Calculated properties

Zr4GeSb7 (Pm, monoclinic) by DFT (r2SCAN) => Ep,mid/Ep,max of the three principal plasma energies 0.81, planar-surface αs 48 %, visible light transmittance of a film 10 nm thick 17 %, LSPR quality factor −ε′/ε″ (λ = 633 nm) 0.00, reflectance (633 nm) 52 %, 633 nm reflectivity contrast between light polarizations 7 points
Zr3AlC (Cmcm, orthorhombic) by DFT (r2SCAN) => Ep,mid/Ep,max of the three principal plasma energies 0.56, planar-surface αs 50 %, visible light transmittance of a film 10 nm thick 31 %, LSPR quality factor −ε′/ε″ (λ = 633 nm) 0.00, reflectance (633 nm) 47 %, 633 nm reflectivity contrast between light polarizations 8 points
Y3Ni4B4C3 (I4/mmm) by DFT (r2SCAN) => Ep,mid/Ep,max of the three principal plasma energies 1, planar-surface αs 48 %, visible light transmittance of a film 10 nm thick 24 %, LSPR quality factor −ε′/ε″ (λ = 633 nm) 0.00, reflectance (633 nm) 51 %, 633 nm reflectivity contrast between light polarizations 15 points
La5Ge5Si2 (Cmcm, orthorhombic) by DFT (r2SCAN) => Ep,mid/Ep,max of the three principal plasma energies 0.62, planar-surface αs 48 %, visible light transmittance of a film 10 nm thick 31 %, LSPR quality factor −ε′/ε″ (λ = 800 nm) 0.07, reflectance (800 nm) 56 %, 800 nm reflectivity contrast between light polarizations 11 points
LaTe3 (Cmcm, orthorhombic) by DFT (r2SCAN) => Ep,mid/Ep,max of the three principal plasma energies 0.99, planar-surface αs 43 %, visible light transmittance of a film 10 nm thick 73 %, LSPR quality factor −ε′/ε″ (λ = 633 nm) 0.94, reflectance (633 nm) 63 %, 633 nm reflectivity contrast between light polarizations 55 points
Bi4As3S (Pm) by DFT (r2SCAN) => Ep,mid/Ep,max of the three principal plasma energies 0.95, planar-surface αs 30 %, visible light transmittance of a film 10 nm thick 8 %, LSPR quality factor −ε′/ε″ (λ = 633 nm) 0.29, reflectance (633 nm) 74 %, 633 nm reflectivity contrast between light polarizations 5 points
DyAl2Ge2 (P-3m1, trigonal) by DFT (r2SCAN) => Ep,mid/Ep,max of the three principal plasma energies 1, planar-surface αs 48 %, visible light transmittance of a film 10 nm thick 28 %, LSPR quality factor −ε′/ε″ (λ = 633 nm) 0.00, reflectance (633 nm) 44 %, 633 nm reflectivity contrast between light polarizations 0 points
ω-Hf by DFT (r2SCAN) => Ep,mid/Ep,max of the three principal plasma energies 1, planar-surface αs 43 %, visible light transmittance of a film 200 nm thick 0.00 %, LSPR quality factor −ε′/ε″ (λ = 555 nm) 0.00, reflectance (555 nm) 53 %, 555 nm reflectivity contrast between light polarizations 4 points